Calculations on TiRhCuZn (I-4m2) with r2SCAN meta-GGA yield an interband ε2 (0.5 eV) of 66, an interband ε2 (0.75 eV) of 41, an interband ε2 (1 eV) of 32, an interband ε2 (1.25 eV) of 32, an interband ε2 (1.5 eV) of 30 and an interband ε2 (2 eV) of 27. Calculations on orthorhombic Y2RuB6 (Pbam, No. 55) with r2SCAN meta-GGA yield an interband ε2 (3 eV) of 16 and an interband ε2 (5 eV) of 9.2. With r2SCAN meta-GGA, we obtain for AuSbTeO6 (P-31c) an interband ε2 (0.5 eV) of 1.7, an interband ε2 (0.75 eV) of 2.5, an interband ε2 (1 eV) of 2.4, an interband ε2 (1.25 eV) of 2.3, an interband ε2 (1.5 eV) of 2.0 and an interband ε2 (2 eV) of 1.8. With r2SCAN meta-GGA, we obtain for Y3Mg2AgAu2In (Amm2) an interband ε2 (3 eV) of 8.7 and an interband ε2 (5 eV) of 6.2. Calculations on tetragonal Ca2PtZn3Ge4 (P-4m2, No. 115) with r2SCAN meta-GGA yield an interband ε2 (3 eV) of 16 and an interband ε2 (5 eV) of 8.0. Calculations on orthorhombic cobalt monoboride (Pnma, No. 62) with r2SCAN meta-GGA yield an interband ε2 (3 eV) of 10 and an interband ε2 (5 eV) of 10. With r2SCAN+rVV10, we obtain for CaAuBi (R3m) an interband ε2 (0.5 eV) of 11, an interband ε2 (0.75 eV) of 15, an interband ε2 (1 eV) of 19, an interband ε2 (1.25 eV) of 18, an interband ε2 (1.5 eV) of 17 and an interband ε2 (2 eV) of 17. Calculations on orthorhombic Sr3Pd3Cu2 (Cmcm, No. 63) with r2SCAN meta-GGA yield an interband ε2 (0.5 eV) of 53, an interband ε2 (0.75 eV) of 34, an interband ε2 (1 eV) of 19, an interband ε2 (1.25 eV) of 18, an interband ε2 (1.5 eV) of 15 and an interband ε2 (2 eV) of 12. Calculations on LaHfAuAs3 (P21/m) with r2SCAN meta-GGA yield an interband ε2 (3 eV) of 14 and an interband ε2 (5 eV) of 9.2. Calculations on ScPtGa (Pnma) with r2SCAN meta-GGA yield an interband ε2 (3 eV) of 12 and an interband ε2 (5 eV) of 9.1. Calculations on orthorhombic Ta2CuSi (Amm2, No. 38) with r2SCAN meta-GGA yield an interband ε2 (0.5 eV) of 16, an interband ε2 (0.75 eV) of 25, an interband ε2 (1 eV) of 25, an interband ε2 (1.25 eV) of 26, an interband ε2 (1.5 eV) of 27 and an interband ε2 (2 eV) of 21. Calculations on Ba2CuAu3Ge4 (P-4m2) with r2SCAN meta-GGA yield an interband ε2 (3 eV) of 11 and an interband ε2 (5 eV) of 7.2. With r2SCAN meta-GGA, we obtain for MgRu5Si4 (P4/mmm) an interband ε2 (3 eV) of 14 and an interband ε2 (5 eV) of 6.6. Calculations on tetragonal Mg4TiPt5 (P4/mmm, No. 123) with r2SCAN meta-GGA yield an interband ε2 (0.5 eV) of 67, an interband ε2 (0.75 eV) of 60, an interband ε2 (1 eV) of 46, an interband ε2 (1.25 eV) of 31, an interband ε2 (1.5 eV) of 23 and an interband ε2 (2 eV) of 16. Calculations on monoclinic CaAu2Sb2 (P21/m, No. 11) with r2SCAN+rVV10 yield an interband ε2 (0.5 eV) of 26, an interband ε2 (0.75 eV) of 27, an interband ε2 (1 eV) of 24, an interband ε2 (1.25 eV) of 24, an interband ε2 (1.5 eV) of 23 and an interband ε2 (2 eV) of 21. With r2SCAN meta-GGA, we obtain for trigonal Zn4Ga2Al3 (P3m1, No. 156) an interband ε2 (3 eV) of 4.2 and an interband ε2 (5 eV) of 1.0. Calculations on tetragonal LaInAs (P4/nmm, No. 129) with r2SCAN+rVV10 yield an interband ε2 (3 eV) of 11 and an interband ε2 (5 eV) of 8.3. With r2SCAN meta-GGA, we obtain for PaRuIn (C2/m) an interband ε2 (3 eV) of 16 and an interband ε2 (5 eV) of 13. Calculations on Pd2Ag5 (C2/m) with r2SCAN meta-GGA yield an interband ε2 (3 eV) of 8.2 and an interband ε2 (5 eV) of 4.0. With r2SCAN meta-GGA, we obtain for hexagonal HfMnGa (P63/mmc, No. 194) an interband ε2 (0.5 eV) of 28, an interband ε2 (0.75 eV) of 53, an interband ε2 (1 eV) of 37, an interband ε2 (1.25 eV) of 34, an interband ε2 (1.5 eV) of 30 and an interband ε2 (2 eV) of 21. With r2SCAN meta-GGA, we obtain for hexagonal AgAu6Zn6 (P6/mmm, No. 191) an interband ε2 (0.5 eV) of 93, an interband ε2 (0.75 eV) of 51, an interband ε2 (1 eV) of 47, an interband ε2 (1.25 eV) of 26, an interband ε2 (1.5 eV) of 26 and an interband ε2 (2 eV) of 17. With r2SCAN meta-GGA, we obtain for tetragonal Mg5Hf3 (P4/mmm, No. 123) an interband ε2 (0.5 eV) of 62, an interband ε2 (0.75 eV) of 54, an interband ε2 (1 eV) of 66, an interband ε2 (1.25 eV) of 78, an interband ε2 (1.5 eV) of 57 and an interband ε2 (2 eV) of 19. With r2SCAN+rVV10, we obtain for monoclinic TiSeS (P2/m, No. 10) an interband ε2 (0.5 eV) of 5.1, an interband ε2 (0.75 eV) of 11, an interband ε2 (1 eV) of 12, an interband ε2 (1.25 eV) of 15, an interband ε2 (1.5 eV) of 17 and an interband ε2 (2 eV) of 14. With r2SCAN meta-GGA, we obtain for orthorhombic LaMgPd (Pmma, No. 51) an interband ε2 (0.5 eV) of 97, an interband ε2 (0.75 eV) of 59, an interband ε2 (1 eV) of 33, an interband ε2 (1.25 eV) of 26, an interband ε2 (1.5 eV) of 21 and an interband ε2 (2 eV) of 15. With r2SCAN meta-GGA, we obtain for tetragonal CaMgIn5 (P4/mmm, No. 123) an interband ε2 (0.5 eV) of 162, an interband ε2 (0.75 eV) of 86, an interband ε2 (1 eV) of 52, an interband ε2 (1.25 eV) of 31, an interband ε2 (1.5 eV) of 23 and an interband ε2 (2 eV) of 14. With r2SCAN meta-GGA, we obtain for tetragonal Pd2PtZn3 (P4/mmm, No. 123) an interband ε2 (0.5 eV) of 27, an interband ε2 (0.75 eV) of 13, an interband ε2 (1 eV) of 12, an interband ε2 (1.25 eV) of 12, an interband ε2 (1.5 eV) of 11 and an interband ε2 (2 eV) of 11. With r2SCAN meta-GGA, we obtain for Ba3SnSb2O9 (P-3m1) an interband ε2 (0.5 eV) of 16, an interband ε2 (0.75 eV) of 33, an interband ε2 (1 eV) of 9.4, an interband ε2 (1.25 eV) of 2.9, an interband ε2 (1.5 eV) of 1.2 and an interband ε2 (2 eV) of 1.4. With r2SCAN meta-GGA, we obtain for cubic AuZnAl (F-43m, No. 216) an interband ε2 (0.5 eV) of 37, an interband ε2 (0.75 eV) of 32, an interband ε2 (1 eV) of 26, an interband ε2 (1.25 eV) of 19, an interband ε2 (1.5 eV) of 9.5 and an interband ε2 (2 eV) of 3.6. With r2SCAN meta-GGA, we obtain for trigonal ordered YMg0.5Zn1.5 (P-3m1, No. 164) an interband ε2 (3 eV) of 15 and an interband ε2 (5 eV) of 4.6. With r2SCAN meta-GGA, we obtain for YGe3 (Cmcm) an interband ε2 (0.5 eV) of 66, an interband ε2 (0.75 eV) of 44, an interband ε2 (1 eV) of 44, an interband ε2 (1.25 eV) of 39, an interband ε2 (1.5 eV) of 28 and an interband ε2 (2 eV) of 19. Calculations on orthorhombic Ir6Ga5Al (Immm, No. 71) with r2SCAN meta-GGA yield an interband ε2 (3 eV) of 14 and an interband ε2 (5 eV) of 7.0. With r2SCAN meta-GGA, we obtain for Au4Ge (Cmmm) an interband ε2 (3 eV) of 7.6 and an interband ε2 (5 eV) of 5.5.